[TASK] ordered In0.5Ga0.5P0.25Sb0.75 (R-3m, rhombohedral), (11-20) facet, 9.9 Å film (remark: doubtful): density of states within about 0.2 eV of the Fermi energy = 0.349 states/eV per atom
[DFT-PBEsol] Au5Ag4Ge (P4/mmm), (101) surface, 5.7 Å film: density of states within about 0.2 eV of the Fermi energy = 0.267 states/eV per atom
[DFT-HSE06] Ag2 Cu7 (I4/mmm, tetragonal), (110) facet, 3.9 Å film (remark: doubtful): density of states within about 0.2 eV of the Fermi energy = 0.242 states/eV per atom
[DFT-HSE06] Ag3 In1 La3 (P-1, triclinic), (010) facet, 11.2 Å film: density of states within about 0.2 eV of the Fermi energy = 0.829 states/eV per atom